Compound & Space group & Case & Theory & Remark & Result \\
\hline
cubic perovskite potassium copper trifluoride & - & neutral copper vacancy (V$_{\mathrm{Cu}}$), 40-atom cell & rev-vdW-DF2 & - & density of states within about 0.4 eV of the Fermi energy 0.303 states/eV per atom \\
Y3Sc3RhSi2 & P-62m & - & DFT-LDA & - & density of states within about 0.4 eV of the Fermi energy 1.144 states/eV per atom \\
La2Au4Ga3Sb & P-4m2 & As substituting for Sb, 1 in 4 & HSE & - & density of states within about 0.4 eV of the Fermi energy 0.406 states/eV per atom \\
Cu$_{3}$Mg$_{2}$Ge & P6$_{3}$/mmc & substitutional cadmium impurity at the magnesium site (Cd$_{\mathrm{Mg}}$), 1 in 12 & HSEsol & - & density of states within about 0.4 eV of the Fermi energy 0.164 states/eV per atom \\
In$_{2}$Pd$_{3}$S$_{2}$ & R$\bar{3}$m & substitutional selenium impurity at the sulfur site (Se$_{\mathrm{S}}$), 1 in 8 & r²SCAN+rVV10 & - & density of states within about 0.4 eV of the Fermi energy 0.410 states/eV per atom \\
PdRuLa$_{2}$ & Fm$\bar{3}$m & - & r²SCAN+SOC & - & density of states within about 0.4 eV of the Fermi energy 0.546 states/eV per atom \\
AuYSi & Pnma & - & mBEEF & - & density of states within about 0.4 eV of the Fermi energy 0.336 states/eV per atom \\
Ba2Nb13AgO18 & Fmm2 & - & HSE & - & density of states within about 0.4 eV of the Fermi energy 0.197 states/eV per atom \\
ZrTe3 & P21/m & Br substituting for Te (site 3 of 3), 1 in 24 & DFT-LDA & doubtful & density of states within about 0.4 eV of the Fermi energy 0.302 states/eV per atom \\
MoNb$_{3}$ & Fm$\bar{3}$m & substitutional vanadium impurity at the molybdenum site, 1 in 8 & r²SCAN & - & density of states within about 0.4 eV of the Fermi energy 1.115 states/eV per atom \\
ordered Ge$_{0.5}$Si$_{5.5}$C & R3m & - & BEEF-vdW & - & density of states within about 0.4 eV of the Fermi energy 0.075 states/eV per atom \\
ordered TiPdNiIn$_{0.5}$Al$_{0.5}$ & P$\bar{4}$m2 & neutral titanium vacancy (V$_{\mathrm{Ti}}$) (8-fold site), 32-atom cell & HSE & - & density of states within about 0.4 eV of the Fermi energy 0.508 states/eV per atom \\
palladium ditelluride (PdTe$_{2}$) & Pnma & neutral carbon in an interstitial position (C$_{\mathrm{i}}$), 24-atom cell & SG4 & - & density of states within about 0.4 eV of the Fermi energy 0.445 states/eV per atom \\
AlVZnO$_{4}$ & Imma & - & SOGGA & - & density of states within about 0.4 eV of the Fermi energy 0.358 states/eV per atom; near-E$_{F}$ spin polarization 99.51 %; maximum atom-resolved spin moment 1.810 μB \\
ordered Sn$_{0.125}$Si$_{0.875}$ & P2$_{1}$/m & - & r²SCAN & - & density of states within about 0.4 eV of the Fermi energy 0.115 states/eV per atom \\
CoIrLaSi$_{2}$ & I$\bar{4}$m2 & substitutional manganese impurity at the cobalt site (Mn$_{\mathrm{Co}}$), 1 in 5 & MS-PBEl & - & density of states within about 0.4 eV of the Fermi energy 0.467 states/eV per atom \\
Au$_{2}$RhSr$_{8}$ & C2/m & - & OFR2 & - & density of states within about 0.4 eV of the Fermi energy 0.712 states/eV per atom \\
InZn$_{7}$Ca$_{2}$ & C222 & substitutional copper impurity at the zinc site (Cu$_{\mathrm{Zn}}$) (site 3 of 5), 1 in 21 & HSE12s & - & density of states within about 0.4 eV of the Fermi energy 0.377 states/eV per atom \\
Pt$_{12}$Mn$_{3}$Hf & P4/mmm & - & r²SCAN & - & density of states within about 0.4 eV of the Fermi energy 0.639 states/eV per atom; near-E$_{F}$ spin polarization 17.08 %; maximum atom-resolved spin moment 4.183 μB \\
K3Mn2O8 & R-3m & neutral K vacancy (6-fold site), 26-atom cell & DFT-LDA & - & density of states within about 0.4 eV of the Fermi energy 0.434 states/eV per atom; near-E$_{F}$ spin polarization 23.76 %; total magnetic moment per cell 0.952 μB; maximum atom-resolved spin moment 0.322 μB \\
CoTa$_{2}$ & I4/mcm & substitutional lead impurity at the cobalt site (Pb$_{\mathrm{Co}}$), 1 in 8 & r²SCAN+rVV10 & - & density of states within about 0.4 eV of the Fermi energy 0.856 states/eV per atom \\
Al$_{8}$CoRu$_{7}$ & Cmmm & substitutional copper impurity at the ruthenium site (Cu$_{\mathrm{Ru}}$) (site 1 of 4), 1 in 14 & GGA-PBEsol & - & density of states within about 0.4 eV of the Fermi energy 0.686 states/eV per atom \\
Cu3Au-type PbPt$_{3}$ & - & - & HSE & - & density of states within about 0.4 eV of the Fermi energy 0.240 states/eV per atom; G$_{H}$ 51.97 GPa; aggregate Young's modulus Y (VRH) 143.3 GPa; elastic constant C$_{11}$ 245.3 GPa; elastic constant C$_{12}$ 173.1 GPa; elastic constant C$_{44}$ 66.37 GPa \\
Pd$_{4}$Yb$_{3}$ & R$\bar{3}$ & neutral helium in an interstitial position (He$_{\mathrm{i}}$), 28-atom cell & BEEF-vdW & - & density of states within about 0.4 eV of the Fermi energy 0.344 states/eV per atom \\